DFT results

When an F atom (in C5HF6O2; bonded to C; F-C 1.35 Å; one of 3 alike) of reacted hexafluoroacetylacetone (enol) (split into C5HF6O2 (on Hf and O) and H (on O)) on pristine monoclinic HfO2(001) (adsorbed at a surface density of 0.95 × 10¹⁴ per cm²) is calculated with PBEsol ΔSCF on r²SCAN+rVV10 geometries (remark: its lab check passed, but had no case like this; the surface is metastable, as it has a lower form; other products may be lower), the F 1s binding energy (referenced to the vacuum level of the adsorbate-free surface, calibrated to one measured line) is 692.68 eV.